Ir6ZnAl5 (Cmmm), (201) surface / RPBE / adsorption energy of H by RPBE -0.61 eV / adsorption energy of OH by RPBE -0.20 eV / adsorption energy of H less that of OH by RPBE -0.42 eV
GaPt$_{2}$Zn (111) (No. 123), slab: large / RPBE / adsorption energy of H by RPBE -0.15 eV / adsorption energy of S by RPBE -0.82 eV / adsorption energy of H less that of S by RPBE 0.67 eV
Ag$_{2}$FeNiSe$_{4}$ (001) (No. 82), slab: large / RPBE / adsorption energy of H by RPBE -0.04 eV
AlPd$_{2}$Si (No. 4), slab: large / RPBE / adsorption energy of H by RPBE -0.08 eV / adsorption energy of CO by RPBE -0.55 eV / adsorption energy of H less that of CO by RPBE 0.47 eV
As$_{3}$CoMn$_{2}$ (01$\bar{1}$2) (No. 164) / RPBE / adsorption energy of H by RPBE -0.11 eV / adsorption energy of S by RPBE -0.57 eV / adsorption energy of H less that of S by RPBE 0.47 eV
C$_{3}$TaZr$_{2}$ (No. 71), slab: large / RPBE / adsorption energy of H by RPBE -0.10 eV
Ni4CdGa3Bi (P4/nmm), (001) surface, slab: large / RPBE (remark: relaxed again to a volume 9% larger than its try's) / adsorption energy of H by RPBE 0.53 eV
L12 Pt$_{3}$V (111), slab: large / RPBE / adsorption energy of H by RPBE -0.32 eV / adsorption energy of CO by RPBE -1.15 eV / adsorption energy of H less that of CO by RPBE 0.83 eV
GaGeMo (111) (No. 43), slab: large / RPBE / adsorption energy of H by RPBE -0.25 eV / adsorption energy of N by RPBE -0.32 eV / adsorption energy of H less that of N by RPBE 0.07 eV
rock-salt NZr (100), slab: large / RPBE / adsorption energy of H by RPBE -0.02 eV
Pd$_{2}$Te$_{3}$ (01$\bar{1}$2) (No. 167), slab: large / RPBE / adsorption energy of H by RPBE 0.37 eV / adsorption energy of OOH by RPBE 4.31 eV / adsorption energy of H less that of OOH by RPBE -3.94 eV
Nb3MoPdHg3C2 (P-3m1), (0001) surface, slab: large / RPBE / adsorption energy of H by RPBE 0.30 eV / adsorption energy of CO by RPBE -0.70 eV / adsorption energy of H less that of CO by RPBE 1.00 eV
HfZn3 (Pm-3m), (111) surface, slab: large / RPBE / adsorption energy of H by RPBE -0.35 eV
Al$_{2}$Ga$_{3}$Sc (001) (No. 115) / RPBE / adsorption energy of H by RPBE 0.04 eV / adsorption energy of CO by RPBE -0.30 eV / adsorption energy of H less that of CO by RPBE 0.34 eV
Au$_{6}$MgPd (No. 69) / RPBE / adsorption energy of H by RPBE 0.00 eV / adsorption energy of CO by RPBE -0.87 eV / adsorption energy of H less that of CO by RPBE 0.86 eV
AsLaORh (102) (No. 129) / RPBE / adsorption energy of H by RPBE -0.03 eV